{"compound": "hydroxylated monoclinic ZrO2(-111) surface (4.5 bridging OH/nm²)", "system": "O atom (in C6H17N2OZr; bonded to H and Zr, and to Zr of the surface) of the adsorbed product of the step O-Zr(NEtMe)3* + H2O → O-Zr(NEtMe)2(OH)* + HNEtMe (earlier: Zr(NEtMe)4 binds at O-H and loses NEtMe as HNEtMe), coverage 0.75 × 10¹⁴ cm⁻²", "method": "HSE06 ΔSCF on r²SCAN+rVV10 geometries", "remark": "its lab check passed, but had no case like this; the product may have lower forms", "O 1s core-level binding energy (CLBE, from the surface's pre-adsorption vacuum level, aligned to one measured peak) [eV]": 536.54, "EB(O 1s) − EB(substrate O 1s) [eV]": 1.91}
{"compound": "the gas-phase reaction Ti(NMe2)3(hmds) → Ti(NMe2)3 + hmds", "system": "hmds: bis(trimethylsilyl)amido", "method": "PBE0-D3(BJ)", "d_reactant(Ti-N), leaving ligand [angstrom]": 1.937, "total WMBO to the leaving ligand": 0.86, "relaxed force constant of the cleaved bond, before cleavage [N/m]": 242, "Σq_Bader over the atoms of the leaving ligand, reactant state [e]": -0.59, "De (frozen fragment geometries) [kJ mol⁻¹]": 461}
{"compound": "a-HfO2 surface, F surface density 6.7 nm⁻²", "system": "reaction Hf(C2H5)4* → Hf vacancy + Hf(C2H5)4(g) at a top Hf atom (originally bonded to 5 F and 1 O), 1.19 nm² surface cell", "method": "ωB97M-V//r²SCAN+rVV10", "remark": "not checked against measurements; a state may be metastable; one patch of a glass that a learned potential made; the surface is metastable, as it has a lower form", "desorption energy (E_des) of the etch product [eV]": 3.37}
{"compound": "gaseous tetrakis(ethylmethylamido)tin (Sn(NEtMe)4)", "system": "C atom (bonded to 3 H and N; one of 4 alike), one molecule in free space", "method": "r²SCAN+rVV10", "length of the shortest carbon–hydrogen bond [angstrom]": 1.09, "max. C-H bond distance [angstrom]": 1.10, "carbon–nitrogen bond length [angstrom]": 1.45}
{"compound": "otherwise clean Al0.25Ga0.75N(10-10)", "system": "reaction Mg(C5H5)2(g) + NH2* → NH(MgC5H5)* + C5H6(g) (exchange with a surface group; the two bonds swap partners) at a surface Ga atom, a neighbouring N bears H, 1.29 nm² cell", "method": "transition-state theory on rev-vdW-DF2//r²SCAN+rVV10", "remark": "not checked against measurements; a higher saddle may lie on the way; crowded by its periodic images; one random arrangement of the alloy; the saddle covers only a later part of the step", "log₁₀ of the first-order rate constant for crossing the barrier from the start of the path, in s⁻¹, at 700 °C": 5.7, "log₁₀ of the first-order rate constant for crossing the barrier from the start of the path, in s⁻¹, at 900 °C": 7.0, "log₁₀ of the first-order rate constant for crossing the barrier from the start of the path, in s⁻¹, at 1100 °C": 7.9}
{"compound": "amorphous SiO2 with 4.1 OH per nm²", "system": "reaction O-H* + Hf(NEtMe)4 → O-Hf(NEtMe)3* + HNEtMe (Hf(NEtMe)4 = tetrakis(ethylmethylamido)hafnium) at a full inhibitor layer of acetic acid (bound by AcOH + OH* → C2H3O2* + H2O; 3.4 per nm²), less one molecule per cell,, 1.45 nm² cell", "method": "HSE06-D3(BJ)//r²SCAN+rVV10", "remark": "not checked against measurements; one patch of a glass that a learned potential made; the separated products may be too high; the slab has a lower form", "reaction energy between isolated reactants and isolated products [eV]": -1.55}
{"compound": "gas-phase reaction Al(NEtMe)3 → Al(NEtMe)2 + NEtMe", "method": "CCSD(T)//PBE0-D3(BJ)", "remark": "not checked against measurements", "enthalpy of bond dissociation at 298 K [kJ mol⁻¹]": 385.4}
{"compound": "a-InGaZnO4 obtained at a quenching rate of 270 K ps⁻¹", "system": "In atom (neighbours O at 2.06, 2.11, 2.11, 2.17 and 2.20 Å; H at 2.06 Å; nearest metal Zn at 3.17 Å; 2.06 Å from the defect) at interstitial H (charge 0; as H on metal; nearest metals Zn at 1.7 Å, In at 2.1 Å, Ga at 2.7 Å, Zn at 2.8 Å and Ga at 3.0 Å)", "method": "LAK on r²SCAN geometries", "remark": "a learned potential made the glass; the structure isn't a minimum in HSE06; this form is never the stable one in HSE06", "integrated s spin density within the atom's PAW sphere [electrons]": -0.008, "np↑ − np↓ within the atomic PAW sphere [electrons]": -0.003, "d spin density integrated over the atom's PAW sphere [electrons]": 0.018}
{"compound": "Si adatom on Ru/Si-terminated Pnma Ru2Si(010)", "system": "bulk-terminated surface", "method": "r2SCAN", "remark": "not checked against measurements; this ideal face wouldn't be stable in equilibrium", "Vineyard pre-exponential factor of the jump rate across [100] [THz]": 11, "TS imaginary frequency, magnitude, across [100] [THz]": 0.9}
{"compound": "H_i near the SiO2/GaN interfaces (polar faces of GaN)", "system": "SiO2 side of interface 2 between N-polar GaN(000-1) and amorphous SiO2, depth 0.1 Å, coordinated by 1 N in the +1 charge state and 1 Si in the -1 state", "method": "HSE06", "remark": "one site in one model; the H stays a proton, with its electrons on the stack's own atoms", "spin-only total magnetic moment of the supercell, charge state 0 [μ_B]": 1, "length of the shortest bond formed by the H atom, with N, charge state 0 [angstrom]": 1.065, "IAO partial charge on H (charge state 0) [e]": 0.21, "largest Hirshfeld atomic magnetic moment, on Si, in charge state 0 [μ_B]": 0.43}
{"compound": "neutral loss of CH3 on electron ionization of gaseous CH3OO (products: O2⁺ + CH3 + 2 e⁻)", "system": "parent molecule: methylperoxyl radical", "method": "ωB97M-V//ωB97X-D3(BJ)", "remark": "not checked against measurements", "thermochemical threshold Eth(0 K) [eV]": 13.59}
{"compound": "tetragonal Al3Ti", "space_group": "I4/mmm, tetragonal", "system": "freestanding nanowire (growth direction [001], diameter 0.61 nm), D022 structure, 16 atoms per repeat, as Al12Ti4", "method": "PBEsol on rescaled r²SCAN geometries", "remark": "partly reconstructed from the ideal cut", "largest local magnetic moment on any atom [μ_B]": 0.65, "algebraically smallest magnetic moment on any atom (largest moment defined as positive) [μ_B]": -0.01, "net magnetic moment per 16-atom cell (sum of atomic moments) [μ_B]": 1.75}